Computed values

1. Ba2La2O5 [No. 123]: PBEsol lowest optical-branch frequency at the BZ center (negative for an imaginary mode) -122.3 cm-1, mean electronic dielectric constant ε_∞ 4.516, long-wavelength refractive index n_∞ averaged over polarisation directions 2.125
2. Pd4AuCuSn2 [No. 47], under biaxial strain of -1.5% in the (001) plane: HSE06 D(E) averaged from about 0.2 eV below to about 0.2 eV above E_F 0.426 states/eV per atom, strain energy 4.117 meV per atom, average in-plane stress (σ_xx + σ_yy)/2 (tensile > 0) -2.849 GPa
3. SrCu2SnSb2 [No. 164]: PET-MAD-S 1.6 (machine-learned potential) bulk modulus B_0 53 GPa
4. InGaS2Se [No. 8]: LDA atomic volume 23.6 Å³/atom
5. HfPdSb [No. 189], under biaxial strain of +0.5% in the (0001) plane: rMS-RPBEl D(E) averaged from about 0.2 eV below to about 0.2 eV above E_F 0.729 states/eV per atom, strain energy 0.371 meV per atom, average in-plane stress (σ_xx + σ_yy)/2 (tensile > 0) 0.723 GPa
6. LiVRhTl [No. 216]: HSE06 m_e* 4.77 m_0
7. Sc2Rh4PbAl [P4/mmm]: MACE-MPA-0 (machine-learned potential) (remark: without LO-TO splitting) highest phonon wavenumber at q = 0 (without LO–TO splitting) 298 cm-1
8. MnFe2PdPt2 [No. 99]: r²SCAN-L (remark: not the ground state) net magnetization 1.85 μ_B/atom